Simulation summary

r²SCAN run on MgRhIn2 [#63] finished: intensity reflection coefficient at 450 nm = 49 %, intensity reflection coefficient at 550 nm = 51 %, intensity reflection coefficient at 633 nm = 58 %, intensity reflection coefficient at 650 nm = 59 %